Calculated properties

GGA-PBEsol gives monoclinic Ag<sub>7</sub>Sn<sub>3</sub> (#12) a density of states within about 0.4 eV of the Fermi level of 0.309 states/eV per atom, a shear modulus (Hill average) of 18.30 GPa, a Young's modulus (Hill average) of 51.54 GPa, a Poisson's ratio (Hill average) of 0.408, a longitudinal speed of sound in a polycrystal of 3.458 km/s and a transverse speed of sound in a polycrystal of 1.363 km/s. HSE gives tetragonal Pt<sub>9</sub>ZnIn<sub>2</sub> (#123) a density of states within about 0.4 eV of the Fermi level of 0.556 states/eV per atom. LDA gives orthorhombic TiNb<sub>6</sub>Ga (#38) a density of states within about 0.4 eV of the Fermi level of 1.042 states/eV per atom. r2SCAN+rVV10 gives tetragonal MgSc<sub>2</sub>Au (#123) a density of states within about 0.4 eV of the Fermi level of 0.582 states/eV per atom. GGA-PBEsol predicts that a Sc-on-Ti substitution in D019 Ti<sub>3</sub>In (1/18 substitution) has a density of states within about 0.4 eV of the Fermi level of 1.288 states/eV per atom. HSE predicts that orthorhombic La<sub>6</sub>Ag<sub>5</sub>Al (#65) has a density of states within about 0.4 eV of the Fermi level of 0.771 states/eV per atom. N12 predicts that O substituting for S (site 1 of 2) in Zr4S2Se5Te (P3m1) (1 in 6) (remark: doubtful) has a density of states within about 0.4 eV of the Fermi level of 0.203 states/eV per atom. r2SCAN+SOC gives the neutral Sb vacancy in tetragonal BaIn<sub>2</sub>Sb (#99) (32 atoms/cell) a density of states within about 0.4 eV of the Fermi level of 0.330 states/eV per atom.